DFT results

MoZn3 (Pm-3m) / PBEsol / mean atomic volume 14 Å^3/atom
La2MnRhAl2 (P2_1/m) / PBE / mean atomic volume 22 Å^3/atom
Mg2CdSn5Se8 (Pm), biaxially strained by +1.6% in the (001) plane / rev-vdW-DF2 / mean atomic volume 28 Å^3/atom
ZrTiPd2Sn2 (P-4m2), at 4 gigapascals / r2SCAN / mean atomic volume 20 Å^3/atom